With DFT-PBEsol, we obtain for C1 Ge1 Sn2 in Pmm2 a density of electronic states g(E) within roughly 0.2 eV on either side of the Fermi level of 0.310 states/eV per atom and an average Fermi velocity of 7.242 10⁵ m/s.
Calculations on Sn2STe in Pm (on the lattice of Ge2STe) with DFT-r2SCAN yield a density of electronic states g(E) within roughly 0.2 eV on either side of the Fermi level of 0.118 states/eV per atom.
Calculations on TiTaC in R3m with DFT-PBE yield a density of electronic states g(E) within roughly 0.2 eV on either side of the Fermi level of 0.695 states/eV per atom and an average Fermi velocity of 3.500 10⁵ m/s.
Calculations on Mo1 Se3 Ta1 Te1 in P3m1 with rVV10 yield a density of electronic states g(E) within roughly 0.2 eV on either side of the Fermi level of 0.492 states/eV per atom.
Calculations on VCrN2 in P63/mmc with DFT-PBE (remark: doubtful) yield a density of electronic states g(E) within roughly 0.2 eV on either side of the Fermi level of 0.431 states/eV per atom.
With DFT-PBE, we obtain for Cd2SeTe in R-3m a density of electronic states g(E) within roughly 0.2 eV on either side of the Fermi level of 0.310 states/eV per atom and an average Fermi velocity of 4.483 10⁵ m/s.
Calculations on TaSi3C2Ge2 in Pm (+1.6% uniaxial strain along [100]) with DFT-PBE yield a density of electronic states g(E) within roughly 0.2 eV on either side of the Fermi level of 0.180 states/eV per atom.
Calculations on As1 Li1 Pd2 in Fm-3m with DFT-r2SCAN yield a density of electronic states g(E) within roughly 0.2 eV on either side of the Fermi level of 0.488 states/eV per atom and an average Fermi velocity of 5.940 10⁵ m/s.